DFT results

When 3R-NbS2 (R3m) is calculated with LDA, the atomic volume is 18 Å3/atom.